Simulation summary

Crystal & Symmetry & Method & Calculated energy band gap [eV] \\
\hline
Ga2NP & P-4m2 & r²SCAN & 0.93 \\
gold gallium selenide AuGaSe₂ & P4₂/m & r2SCAN+D3(BJ)+SOC & 2.10 \\